r2SCAN gives interstitial Pd (Pd_i) in monoclinic Ga2O3 a palladium Bader net charge at a total defect charge of +4 of 1.55 e, a palladium Bader net charge at a total defect charge of +2 of 0.77 e, a palladium Bader net charge at a total defect charge of +1 of 0.43 e and a palladium Bader net charge at a total defect charge of 0 of 0.00 e.